Computed values

An O atom (bonded to 2 In and 2 Zn; 2.92 Å from the defect) at interstitial H (charge -1; as H on metal; nearest metals Zn at 1.8 Å, In at 1.9 Å, Ga at 2.6 Å, Zn at 2.7 Å and Ga at 3.4 Å) in amorphous InGaZnO4 of low density (5.53 g/cm³) was studied in LAK on r2SCAN geometries (remark: such values missed their lab check; a learned potential made the glass; usually not the lowest form at this charge), where its ¹⁷O NMR quadrupolar coupling parameter C_Q equals -2.80 MHz.

Iron at an interstitial site in 2H-AlN (charge q = 0, 2S = 2, n_def = 1×10²⁰ cm⁻³, direction-averaged) was studied in HSE06 (partly with r2SCAN force constants) + T-matrix and Boltzmann transport (remark: the same calculation in r2SCAN missed its lab check; leaves out scattering by the defect's spin or reorientation), where its phonon thermal conductivity at room temperature with mean free paths limited to 20 nm by boundary scattering equals 27.4 W/(m·K), its phonon thermal conductivity at room temperature with mean free paths limited to 100 nm by boundary scattering equals 54.4 W/(m·K) and its phonon thermal conductivity at room temperature with mean free paths limited to 1000 nm by boundary scattering equals 87.9 W/(m·K).

thermal ALD of CoSi on Co/Si-terminated CoSi(100) from CoCl2, then SiH2Cl2 (doses: 10 Pa for 2 s then 100 Pa for 10 s, with 5 s purges) was studied in a mean-field microkinetic model on RPBE//rev-vdW-DF2 (worse than guessing on published processes) (remark: this model missed its lab check; growth from the precursor alone may be false; some by-products' volatility is assumed; self-limited growth, off the film's composition; the amount may depend on the film's assumed reach), where its net Co gain per ALD cycle at a substrate temperature of 400 °C equals 18 atoms/nm² and its net Si gain per ALD cycle at a substrate temperature of 400 °C equals 35 atoms/nm².

OH⁻ attack on Ge(OH)3-Cl in water leading to Ge–Cl cleavage (explicit solvation by 3 further H2O, 1 mol dm⁻³ etchant, by an associative mechanism) was studied in PBE0-D3(BJ)/SMD//B3LYP-D4 (remark: this method missed its lab check; in ωB97M-V/SMD it lies below a neighboring minimum, so is no barrier from that side), where its ΔG of TS1 for Ge-O bond formation at 25 °C with respect to the separate reactants equals 9.0 kJ/mol, its Gibbs energy ΔG of transition state 2 (transfer of hydrogen) relative to the infinitely separated reactants at 25 °C equals 11.3 kJ/mol and its free-energy change from the separated reactants to the third transition state at 25 °C (breaking of the Ge-Cl bond and transfer of 2 H) equals 6.1 kJ/mol.

C2H6* → C2H5* + H* on the Al-terminated Al3Ta(110) surface was studied in RPBE//rev-vdW-DF2, where its activation energy (E_a) relative to the adsorbed reactant state equals 1.82 eV and its E_TS − E(gas-phase reactant) equals 1.90 eV.

Within HSE06, interstitial Ni in zinc-blende InP [F-43m] (neutral) (remark: rough, as an atom is too loosely held to be harmonic) is found to have a Ni–P bond-stretching stiffness for each of the 3 P atoms closest to Ni of 1.3 eV/Å² and a Ni–In bond-stretching stiffness for each of the 3 In atoms closest to Ni of 2.3 eV/Å².

Within r2SCAN on r2SCAN+rVV10 geometries, one H2O molecule in carbon-doped oxide (SiCOH) with one CH3 for every three Si (amorphous Si30C10O55H30 model) (remark: not checked against measurements; the glass is a bond-switching model; in some cells one of the path's saddles is unconfirmed, so the barrier may be too low, or a lower path may be missing) is found to have an overall permeation barrier along the optimal minimum-energy path (MEP) through the glass, referenced to the isolated gas species (5-cell median) of 0.15 eV and a diffusion energy barrier ΔE_diff (top of the easiest pathway through the glass, with the lowest-energy site as zero), median value for 5 cells of 0.50 eV.

the bond-breaking step that turns adsorbed CH3CCHCCH into adsorbed CH2CCHCCH plus hydrogen adatom on Al/Ir-terminated IrAl(110) was studied in RPBE//rev-vdW-DF2, where its activation energy (E_a) relative to the adsorbed reactant state equals 1.06 eV.

AuAl2 [Fm-3m] (fluorite-type structure, in tension along [111], other stresses relaxed) was studied in r2SCAN, where its true stress in tension at 1% strain equals 1.33 GPa, its true stress in tension at 2.5% strain equals 3.25 GPa, its true stress in tension at 5% strain equals 6.49 GPa, its true stress in tension at 7.5% strain equals 9.63 GPa, its true stress in tension at 10% strain equals 12.2 GPa and its true stress in tension at 12.5% strain equals 14.3 GPa.

Within r2SCAN, the antiphase domain boundary on (110) in ZnS (zinc sulfide) [No. 216] (after in-plane rigid-body translation from the ideal structure, 3% compressive strain normal to the plane, including work against the constant stress) is found to have a dilatation normal to the fault plane of 0.108 Å.

Al at the Σ5 (310)[001] symmetric tilt grain boundary in fcc Ir (substituting for Ir, 1.07 solute atoms per nm²) was studied in PBEsol + Landauer transport (remark: the same calculation in r2SCAN missed its lab check on pure metals' clean boundaries; may not be converged), where its change in specific resistance relative to the clean grain boundary equals 0.039 fΩ m², its specific resistance equals 0.822 fΩ m², its 1 − T̄ (T̄ = mean electron transmission probability) equals 62.9 % and its Landauer conductance per unit area equals 0.7643 ×10¹⁵ S/m².

the bond-breaking step that turns adsorbed NH3 into adsorbed NH2 plus hydrogen adatom on Hf/N-terminated HfN(100) was studied in harmonic transition-state theory on optB88-vdW//rev-vdW-DF2 (remark: the same calculation in rev-vdW-DF2 missed its lab check on barriers; the program warned about an electronic state), where its log10(k_1/s⁻¹), forward step, T = 200 °C equals 2.3, its log10(k_1/s⁻¹), forward step, T = 300 °C equals 4.0, its log10(k_1/s⁻¹), forward step, T = 400 °C equals 5.2, its log10 of the reverse rate constant in s⁻¹ at 300 °C, per site at unit coverages equals -1.4 and its log10 of the reactive uptake coefficient per gas-surface collision at T = 300 °C equals -2.0.

Within r2SCAN+rVV10, InMe3 adsorbed on fluorinated monoclinic ZrO2(-111), with 18.0 F per nm² (molecular adsorption, coverage 0.75 nm⁻²) (remark: not checked against measurements; partly dissociated, with a bond stretched by over 18%; the surface is metastable, as it has a lower form; at best metastable, as a reacted form is lower in r2SCAN+rVV10; a bond of the surface opens) is found to have an E_ad (negative values indicate attraction to the surface) of -0.80 eV.

gaseous SbBr2 (name: antimony dibromide) was studied in CCSD(T)//ωB97X-D3(BJ) (remark: not checked against measurements; a ground state's spin is unsure), where its EA_adiab equals 1.99 eV and its vertical photodetachment energy of the anion equals 3.52 eV.

Within r2SCAN, a single NbOBr2 sheet adopting the NbOI2 crystal structure (biaxially strained by +1%, homogeneous polarization reversal with the lattice clamped) (remark: not checked against measurements) is found to have a switching barrier of 54.51 meV per 8-atom cell.

Within r2SCAN + T-matrix and Boltzmann transport, Ru on C's site in 3C-SiC [F-43m] (neutral, 1e20 defects/cm³) (remark: this method missed its lab check; may not be converged in the phonon mesh) is found to have a phonon thermal conductivity at room temperature with mean free paths limited to 20 nm by boundary scattering of 28.8 W/(m·K), a phonon thermal conductivity at room temperature with mean free paths limited to 100 nm by boundary scattering of 62.7 W/(m·K) and a phonon thermal conductivity at room temperature with mean free paths limited to 1000 nm by boundary scattering of 103 W/(m·K).

The reaction [C2H3O2]* + HfCl4 → Cl* + [C2H3O2]HfCl3* at a full inhibitor layer of acetic acid (bound by AcOH + OH* → C2H3O2* + H2O; 6.7 per nm²), less one molecule per cell, on amorphous HfO2 with 6.7 OH/nm² (1.19 nm² supercell, gas pressure 10 Pa) was studied in transition-state theory on ωB97M-V//r2SCAN+rVV10 (remark: not checked against measurements; an unconfirmed saddle; in the adsorbed product the ligand only bridges to the surface; one patch of a glass that a learned potential made; the product can fall back, so it assumes a further step that takes 1 s; with estimated vibrations), where its log10(r_net / s⁻¹) per site at 150 °C, competing reactions neglected equals -3.9, its log10(r_net / s⁻¹) per site at 250 °C, competing reactions neglected equals -0.9 and its log10(r_net / s⁻¹) per site at 350 °C, competing reactions neglected equals -0.4.

the reaction Al(CH3)3Cl* → Al(CH3)2Cl* + CH3* on Al-terminated γ-TiAl(110) was studied in rev-vdW-DF2 (remark: this method missed its lab check), where its activation energy (E_a) relative to the adsorbed reactant state equals 0.29 eV.

A pair made of fluorine at the oxygen position and carbon at the aluminum position in α-Al2O3 (most stable configuration of each charge state) was studied in DD-r2SCAN (remark: not checked against measurements), where its relaxation volume in charge state +2 with the Fermi level at the valence band maximum equals 2.7 Å³, its relaxation volume ΔV_rel of the +2 charge state, Fermi energy at the conduction band edge equals 18.8 Å³, its biaxial strain coefficient of the formation energy ((001) plane, tensile strain positive) in charge state +2, Fermi energy at the valence-band maximum equals 219 meV/%, its minimum ∂E_form/∂ε over orientations, uniaxial tension along [100] with lateral relaxation, charge state +2, Fermi level at E_v equals 69 meV/% and its max ∂E_form/∂ε for [100] uniaxial stress, tension positive, maximum taken over orientations, charge state q = +2, ε_F = VBM equals 93 meV/%.

Within PW6B95-D3(BJ)//ωB97X-D3(BJ), the gas-phase ligand exchange Ni(CH2CHCH2)Cp + SiH3N(CH3)2 → Ni(N(CH3)2)Cp + SiH3CH2CHCH2 (remark: not checked against measurements; spin-contaminated; part of the path wasn't followed, so the barrier may be higher) is found to have an enthalpy of activation at 298 K measured from the separated reactants along the singlet path of 123.8 kJ/mol.

HCl adsorbed on Ni/Si-terminated NiSi(010) (axes b < a < c) was studied in r2SCAN+rVV10//rev-vdW-DF2 (remark: the same calculation in rev-vdW-DF2 missed its lab check on binding energies), where its harmonic Gibbs free energy of adsorption at 10 Pa and 200 °C equals 0.66 eV, its harmonic Gibbs free energy of adsorption at 10 Pa and 300 °C equals 0.85 eV and its harmonic Gibbs free energy of adsorption at 10 Pa and 400 °C equals 1.04 eV.

the (O2)_S substitutional defect in an isolated GaS monolayer was studied in r2SCAN+rVV10 + spin-orbit coupling (remark: an unsure charge correction; such values missed their lab check), where its transition level ε(-/2-) measured from the VBM equals 3.67 eV, its transition level ε(-/2-) measured down from the CBM equals -0.86 eV and its (-1/-2) charge transition level relative to the vacuum level equals -2.82 eV.

Within rev-vdW-DF2//r2SCAN+rVV10, the reaction O-H* + O-GaMe2* → (O)2GaMe* + CH4 (later ligand exchange; following O-H* + GaMe3 → O-GaMe2* + CH4; the grafted Ga is bonded to one O and one OH of the surface) on bixbyite-structure In2O3(111) surface hydroxylated with 3.4 bridge-bonded OH per nm² (surface supercell of 1.78 nm²) (remark: r2SCAN+rVV10 missed its lab check on barriers; a lower path may exist; may be largely strain) is found to have a forward activation energy of 1.38 eV and an E_b,rev referenced to the adsorbed products of 0.65 eV.

solid Hf(C5H5)2(OMe)Cl (molecular crystal, space group Pbca, 8 formula units per primitive cell, hypothetical packing copied from the Ti analogue) was studied in rev-vdW-DF2, where its ρ equals 2.303 g cm⁻³, its shortest lattice parameter equals 11.504 Å, its second-largest lattice constant equals 12.519 Å and its maximum cell length equals 15.028 Å.

An O atom (neighbours Zn at 1.96 Å (which has 4 O), In at 2.08 Å (6 O), In at 2.17 Å (5 O), Zn at 2.31 Å (5 O); 2.68 Å from the defect) at an O vacancy (charge 0; the missing O was bonded to 2 In and 1 Zn; nearest metals In at 1.7 Å, Zn at 1.7 Å, In at 1.8 Å, Zn at 3.4 Å and Zn at 3.5 Å) in amorphous In-Zn oxide (In:Zn = 1:1) (1 eV broadening, energy scale calibrated to ZnO's measured peak) was studied in r2SCAN with a full core hole (remark: not checked against measurements; a learned potential made the glass), where its O K-edge σ_abs at peak 1 of 4 equals 0.82 Mb, its oxygen K-edge photoabsorption cross section at peak 2 of 4 equals 0.72 Mb, its peak absorption cross section σ_peak at the oxygen K edge (3rd peak out of 4) equals 0.76 Mb and its maximum cross-section of the 4th of 4 peaks in the O K-edge absorption spectrum equals 0.44 Mb.

MoCl5 adsorbed on B-precovered Mo(110) with 23.2 B atoms per nm² (A = 1.12 nm²) was studied in RPBE//rev-vdW-DF2 (remark: the same calculation in rev-vdW-DF2 missed its lab check on clean surfaces), where its adsorption energy, with more negative values meaning stronger binding equals -0.32 eV.

Within r2SCAN, a Zn atom (bonded to 3 O; to 4 O without the defect; 3.98 Å from the defect) at interstitial H (charge -1; as H on metal; nearest metals Ga at 1.8 Å, In at 1.8 Å, Zn at 2.5 Å, In at 2.8 Å and Ga at 2.8 Å) in amorphous multicomponent oxide with In, Ga and Zn cations in a mole ratio of 4:2:3 (remark: such values missed their lab check; a learned potential made the glass; usually not the lowest form at this charge) is found to have a ⁶⁷Zn C_Q of 45.9 MHz and an EFG tensor asymmetry of 0.14.

Within PBE0-D3(BJ)//ωB97X-D3(BJ), the gas-phase reaction e + SiN → Si⁺ + N + 2e (parent molecule: silicon mononitride) (remark: not checked against measurements) is found to have a thermochemical threshold at 0 K of 12.60 eV.

Within r2SCAN with HSE06 band edges, a substitutional hydrogen atom in diamond-cubic Ge [No. 227] (dopant-favourable growth limit, (Δμ_H, Δμ_Ge) = (-0.71, 0) eV with respect to the elements) (remark: an unsure finite-size correction; not checked against measurements) is found to have a defect formation energy of the -1 charge state for E_F at the valence band edge of 3.49 eV, a defect formation energy of the -2 charge state for E_F at the valence band edge of 3.92 eV and a defect formation energy of the -3 charge state for E_F at the valence band edge of 4.58 eV.

Within r2SCAN+rVV10, the reaction Si-N + CH3OH → Si-OCH3 + H-N of one molecule with one Si-N bond in hydrogenated amorphous silicon carbonitride (SiCN:H) with 39% H (modelled as Si36N22C28H54) (mean over 3 typical bonds) (remark: barely checked against measurements; the glass is a bond-switching model; probably about 0.2 eV too low, to judge by coupled cluster on molecules; at some sites the attacked bond doesn't fully break) is found to have a relative TS energy ΔE_TS (w.r.t. the gas-phase reactant and guest-free glass) of 1.84 eV and an activation energy E_a from the lowest-energy pre-reaction state at the bond of 2.40 eV.

The reaction C4H11O3Si* + H* → Si(nBu)(OH)3 at a full inhibitor layer of butyltrihydroxysilane (bound by Si(nBu)(OH)3 + H* → SiC4H11O2* + H2O; 2.8 per nm²) on amorphous SiO2 with 4.1 OH/nm² (supercell area of 1.45 nm²) was studied in transition-state theory on optB88-vdW//r2SCAN+rVV10 (remark: r2SCAN+rVV10 missed its lab check on layers' densities and losses; a higher saddle may lie on the way; one patch of a glass that a learned potential made; the saddle covers only part of the step; the slab has a lower form), where its log10(r_net / s⁻¹) per site at 150 °C, competing reactions neglected equals -14.8, its log10(r_net / s⁻¹) per site at 250 °C, competing reactions neglected equals -8.0, its log10(r_net / s⁻¹) per site at 350 °C, competing reactions neglected equals -3.4 and its log10(r_net / s⁻¹) per site at 450 °C, competing reactions neglected equals -0.1.

Within r2SCAN-D4/SMD//B3LYP-D4 with 12 explicit outer waters, the aqueous half-reaction [Cu(OH)(H2O)5]⁺ + e⁻ ⇌ [Cu(OH)(H2O)] + 4 H2O (remark: the method's mean absolute error on like measurements is 0.30 V) is found to have a standard reduction potential vs. SHE of -0.04 V.